Computed values

[DFT (r2SCAN)] tetragonal RhPdZn₆ (space group P4/mmm): avg. Bader charge (Rh) = -0.70 e, avg. Bader charge (Pd) = -0.62 e, avg. Bader charge (Zn) = 0.22 e
[hybrid DFT (HSE06)] rhombohedral CsPb₂O₄ (space group R3m): computed minimum direct band gap = 2.79 eV, computed Eg (with SOC) = 2.77 eV, computed smallest direct gap including spin–orbit coupling (SOC) = 2.80 eV
[DFT (r2SCAN)] tetragonal ZrVSi (space group I4/mmm): real permittivity ε′ at 633 nm = 1.2, Im(ε) at 633 nm = 23
[r²SCAN+U] cubic Fr₂AgPuBr₆ (space group Fm3̄m): magnetization M = 0.50 μB/atom
[r²SCAN+rVV10] orthorhombic Fr₂PdSe₂ (space group Immm): conduction-band effective mass = 1.20 mₑ
[DFT (r2SCAN)] monoclinic Ba₂Pd₂Zn₃ (space group C2/m): interband contribution to ε2 at 0.5 eV = 44, interband contribution to ε2 at 0.75 eV = 44, interband contribution to ε2 at 1 eV = 39, interband contribution to ε2 at 1.25 eV = 29, interband contribution to ε2 at 1.5 eV = 19, interband contribution to ε2 at 2 eV = 12
[r²SCAN+rVV10] monoclinic C₁₂H₁₁CdN₉O₃ (space group C2): N 2p electron count per atom (filled states) = 3.7, centroid of the occupied N 2p PDOS (E_VBM = 0) = -3.46 eV, H 1s electron count per atom (filled states) = 0.6, centroid of the occupied H 1s PDOS (E_VBM = 0) = -5.80 eV
[DFT (r2SCAN)] orthorhombic SrCu₅As₃ (space group Cmcm): resistivity–mean free path product along the worst axis = 42.7 ×10⁻¹⁶ Ω m²
[r²SCAN+rVV10] tetragonal Cd₂GeTe₄ (space group I4̄): effective mass of holes in the a–b plane = 0.45 mₑ, c-axis hole effective mass = 0.51 mₑ
[DFT (r2SCAN)] monoclinic Sc₂Mg₃Zn₃ (space group Pm): orbital-resolved DOS at EF for Sc 3d (eV⁻¹ per Sc atom) = 1.02, orbital-resolved DOS at EF for Zn 3d (eV⁻¹ per Zn atom) = 0.008
[DFT (r2SCAN)] ScFeGa (space group Imma): enthalpy of formation = -0.42 eV per atom
[r²SCAN+rVV10] Rb2PdSe16 (space group P-4b2): avg. Bader charge (Rb) = 0.86 e, avg. Bader charge (Pd) = 0.06 e, avg. Bader charge (Se) = -0.11 e
[DFT (r2SCAN)] hexagonal MgIrB (space group P6₂22): bulk modulus = 193 GPa
[r²SCAN + SOC] triclinic C₂₆H₃₆N₂O₆P₂ (space group P1̄): hole-band spin splitting = 0.00 meV, valence-band spin-splitting coefficient α = 0.00 eV Å, conduction band spin-splitting energy = 0.00 meV, linear spin-splitting coefficient of the conduction band = 0.00 eV Å
[DFT (r2SCAN)] Co24Pt5 (space group I-43m) (remark: metallic, and in good metals electrons carry most of the heat): Pugh ratio (K/G) = 3.28, longitudinal elastic wave velocity (vl) = 5.16 km s⁻¹, shear wave velocity = 2.40 km s⁻¹, average elastic wave velocity vm = 2.70 km s⁻¹, Debye temperature = 355 K, minimum lattice thermal conductivity κ_min = 1.1 W/(m·K)
[DFT (r2SCAN)] monoclinic Mg₂Zn₂As₃ (space group C2/m): DOS effective mass md* of the conduction band = 0.30 mₑ, 300 K effective density of conduction-band states NC = 4e+18 cm⁻³, spacing of the two lowest CBs = 0.81 eV, hole mass = 0.47 mₑ, density of states effective mass of holes = 1.4 mₑ, 300 K effective density of valence-band states NV = 4.3e+19 cm⁻³